1. monoclinic InNaP (C2/m), Pb dopant on a P site, 1 out of 12: BLYP+D3 (remark: doubtful: it includes the strain energy of another functional's geometry) ΔE_sub 1.35 eV
2. hexagonal Sn2CoZr6 (P-62m): TM electronic density of states near the Fermi level (within about 0.4 eV) 1.039 states/eV per atom